Calculations on Na2TeF6 in No. 163 with HSE06 yield an optical transition energy (median) of 9.527 eV.
Calculations on PbLaAgSe3 in No. 11 (cell parameters taken from BaLaAgSe3) with PBEsol yield an optical transition energy (median) of 3.385 eV.